Calculated properties

r²SCAN gives ordered C-for-As substitution (1 per 8 As sites) in AsGa (F4̄3m) (Ga₈As₇C (F4̄3m), uncharged cell, stretched in the [111] direction with all other strains free to relax) a dilatation at 13.1% applied strain in tension of 8.9 %, a dilatation at 13.8% applied strain in tension of 9.4 %, a dilatation at 14.4% applied strain in tension of 10.0 % and a dilatation at 15% applied strain in tension of 10.6 %.

r²SCAN predicts that GaN (P6₃mc) (hexagonal wurtzite, hydrostatic pressure held at 8 GPa, stretched along [0001], other stresses kept at their hydrostatic values, stress and strain zeroed after pressurization) has a dilatation at 15% applied strain in tension of 11.0 %, a dilatation at 15.8% applied strain in tension of 11.9 %, a dilatation at 17.5% applied strain in tension of 13.6 % and a dilatation at 20% applied strain in tension of 16.9 %.

r²SCAN predicts that AlCo (Pm3̄m) (tensile axis ∥ [111], all other σ_ij = 0) (remark: run without spin, though a magnetic state lies lower at the highest stress) has a dilatation at 30% applied strain in tension of 16.6 % and a dilatation at 32.5% applied strain in tension of 17.7 %.

r²SCAN predicts that Ta (Im-3m) (in uniaxial strain normal to (100), lateral lattice held) (remark: past the first instability in r2SCAN) has a dilatation at 39% applied strain in tension of 39.0 %, a dilatation at 42% applied strain in tension of 42.0 %, a dilatation at 45% applied strain in tension of 45.0 %, a dilatation at 48% applied strain in tension of 48.0 %, a dilatation at 51% applied strain in tension of 51.0 % and a dilatation at 54% applied strain in tension of 54.0 %.

r²SCAN gives CW (P6̄m2) (WC structure, under uniaxial tensile stress along [21̄1̄0]) a dilatation at 1% applied strain in tension of 0.6 %, a dilatation at 2.5% applied strain in tension of 1.4 %, a dilatation at 5% applied strain in tension of 2.8 %, a dilatation at 7.5% applied strain in tension of 4.2 %, a dilatation at 10% applied strain in tension of 5.6 % and a dilatation at 12.5% applied strain in tension of 6.9 %.

r²SCAN gives Si3N4 (P63/m) (β-Si3N4-type structure, in shear on (01-10) along [0001], other stresses relaxed) a change in volume when sheared to 1.4% strain of 0.0 %, a change in volume when sheared to 3.5% strain of 0.0 %, a change in volume when sheared to 7% strain of -0.2 %, a change in volume when sheared to 10.5% strain of -0.3 %, a change in volume when sheared to 14% strain of -0.6 % and a change in volume when sheared to 17.5% strain of -1.0 %.

r²SCAN gives NTi (Fm3̄m) (tensile axis ∥ [111], all other σ_ij = 0) (remark: past the first instability in r2SCAN) a dilatation at 47.5% applied strain in tension of 34.5 %.

r²SCAN predicts that NTa (P6̄m2) (WC structure, sheared on the (112̄2) plane in the [112̄3̄] direction, all other stresses zero) has a change in volume when sheared to 21% strain of 2.9 %, a change in volume when sheared to 24.5% strain of 4.0 % and a change in volume when sheared to 28% strain of 5.4 %.

r²SCAN gives AlNi (Pm3̄m) (strained along the (100) plane normal, no lateral cell relaxation) (remark: run without spin, though a magnetic state lies lower at the highest stress; past the first instability in r2SCAN) a dilatation at 21% applied strain in tension of 21.0 %, a dilatation at 24% applied strain in tension of 24.0 %, a dilatation at 27% applied strain in tension of 27.0 %, a dilatation at 30% applied strain in tension of 30.0 %, a dilatation at 33% applied strain in tension of 33.0 % and a dilatation at 36% applied strain in tension of 36.0 %.

r²SCAN predicts that AlN (P6₃mc) (B4 structure, fully relaxed (pure) shear in the (0001)[11̄00] system) has a change in volume when sheared to 21% strain of -0.9 %, a change in volume when sheared to 24.5% strain of -1.4 %, a change in volume when sheared to 28% strain of -2.2 %, a change in volume when sheared to 31.5% strain of -3.1 % and a change in volume when sheared to 35% strain of -4.4 %.

r²SCAN predicts that Si (Fd-3m) (in uniaxial strain normal to (100), lateral lattice held) has a dilatation at 1.2% applied strain in tension of 1.2 %, a dilatation at 3% applied strain in tension of 3.0 %, a dilatation at 6% applied strain in tension of 6.0 %, a dilatation at 9% applied strain in tension of 9.0 %, a dilatation at 12% applied strain in tension of 12.0 % and a dilatation at 15% applied strain in tension of 15.0 %.

r²SCAN predicts that ZnO (P63mc) (wurtzite structure, in shear on (11-20) along [0001], other stresses relaxed) has a change in volume when sheared to 1.4% strain of 0.0 %, a change in volume when sheared to 3.5% strain of -0.1 %, a change in volume when sheared to 7% strain of -0.2 %, a change in volume when sheared to 10.5% strain of -0.5 %, a change in volume when sheared to 14% strain of -0.9 % and a change in volume when sheared to 17.5% strain of -1.4 %.